formula; system; theory; remark; result
gas-phase reaction MoHCp(CO)3 → MoHCp(CO)2 + CO; -; rev-vdW-DF2//PBE0-D3(BJ); "the same calculation in ωB97M-V missed its lab check; a ground state's spin is unsure"; enthalpy of reaction at 298 K 230.0 kJ mol⁻¹
gas-phase reaction Al(CH3CH(CH3)O)(C2H5)2 → AlH(CH3CH(CH3)O)(C2H5) + C2H4; -; ωB97M-V//PBE0-D3(BJ); this method missed its lab check; enthalpy of reaction at 298 K 120.6 kJ mol⁻¹
the gas-phase reaction CHCCHCCHCHO → CHCCHCCH + HCO; -; optB88-vdW//PBE0-D3(BJ); not checked against measurements; enthalpy of reaction at 298 K 284.7 kJ mol⁻¹
the gas-phase reaction AlBr3 + H2S → AlBr2(SH) + HBr; -; ωB97M-V//PBE0-D3(BJ); not checked against measurements; "enthalpy of reaction at 298 K 40.5 kJ mol⁻¹; ΔG (298 K, 1 bar) 38 kJ mol⁻¹; ΔG (500 K, 1 bar) 36 kJ mol⁻¹; ΔG (700 K, 1 bar) 34 kJ mol⁻¹"
gas-phase reaction CF3CHCHC(CF3)O → CF2CCHC(CF3)O + HF; -; ωB97M(2)//PBE0-D3(BJ); not checked against measurements; enthalpy of reaction at 298 K 194.9 kJ mol⁻¹
MoOF4 + SiH4 → MoO(SiH3)F3 + HF (silylation, gas phase); -; ωB97M-V//ωB97X-D3(BJ); not checked against measurements; "ΔH_rxn at 298 K 88.3 kJ mol⁻¹; Gibbs free energy of the products relative to the reactants at 100 °C and 1 bar 80.6 kJ mol⁻¹; Gibbs free energy of the products relative to the reactants at 200 °C and 1 bar 78.4 kJ mol⁻¹; Gibbs free energy of the products relative to the reactants at 300 °C and 1 bar 75.9 kJ mol⁻¹; Gibbs free energy of the products relative to the reactants at 400 °C and 1 bar 73.4 kJ mol⁻¹"
gas-phase reaction B(OEt)3 → BH(OEt)2 + MeCHO; -; ωB97M-V//PBE0-D3(BJ); not checked against measurements; "enthalpy of reaction at 298 K 186.8 kJ mol⁻¹; ΔG (298 K, 1 bar) 129 kJ mol⁻¹; ΔG (500 K, 1 bar) 87 kJ mol⁻¹; ΔG (700 K, 1 bar) 46 kJ mol⁻¹"
gas-phase ligand exchange Nb((CH3)3CN)(N(CH3)2)3 + BH3 → NbH((CH3)3CN)(N(CH3)2)2 + BH2N(CH3)2; -; ωB97M-V//ωB97X-D3(BJ); not checked against measurements; "ΔH_rxn at 298 K -83.7 kJ mol⁻¹; Gibbs free energy of the products relative to the reactants at 100 °C and 1 bar -97.2 kJ mol⁻¹; Gibbs free energy of the products relative to the reactants at 200 °C and 1 bar -101.3 kJ mol⁻¹; Gibbs free energy of the products relative to the reactants at 300 °C and 1 bar -105.3 kJ mol⁻¹; Gibbs free energy of the products relative to the reactants at 400 °C and 1 bar -109.4 kJ mol⁻¹"
gas-phase insertion Ni(tmeda)Cl2 + SiH2 → Ni(SiH2Cl)(tmeda)Cl; tmeda: tetramethylethylenediamine; PBE0-D3(BJ)//ωB97X-D3(BJ); the same calculation in ωB97M-V missed its lab check on transition metals' reaction enthalpies; ΔH_rxn at 298 K -220.5 kJ mol⁻¹
gas-phase reaction between SiH3N(CH3)2 and atomic O yielding SiH2N(CH3)2 and OH by abstraction; -; PW6B95-D3(BJ)//ωB97X-D3(BJ); -; ΔH_rxn at 298 K -61.8 kJ mol⁻¹
ligand redistribution InCl3(g) + Al(C2H5)3(g) → In(C2H5)Cl2(g) + Al(C2H5)2Cl(g); -; r²SCAN-D4//ωB97X-D3(BJ); not checked against measurements; ΔH_rxn at 298 K -82.0 kJ mol⁻¹
gas-phase reaction Al(CH3)2Br → Al(CH3)2 + Br; -; rev-vdW-DF2//PBE0-D3(BJ); not checked against measurements; enthalpy of reaction at 298 K 425.9 kJ mol⁻¹
gas-phase reaction BiH2(OEt) → BiH2(OH) + C2H4; -; CCSD(T)//PBE0-D3(BJ); not checked against measurements; enthalpy of reaction at 298 K 59.5 kJ mol⁻¹
gas-phase reaction SeHI → Se + HI; -; r²SCAN-D4//PBE0-D3(BJ); "not checked against measurements; spin-orbit coupling is treated only roughly"; enthalpy of reaction at 298 K 196.7 kJ mol⁻¹
gas-phase reaction Hf(N(CH3)2)4 → Hf(N(CH3)2)3 + N(CH3)2; -; RPBE//PBE0-D3(BJ); not checked against measurements; enthalpy of reaction at 298 K 323.1 kJ mol⁻¹
gas-phase reaction MoOF4 + SiH(OSiH3)3 → MoH(O)F3 + SiF(OSiH3)3; "second reactant: a molecular model of a hydride; surface modeled: silica"; PBE0-D3(BJ)//ωB97X-D3(BJ); not checked against measurements; ΔH_rxn at 298 K -41.1 kJ mol⁻¹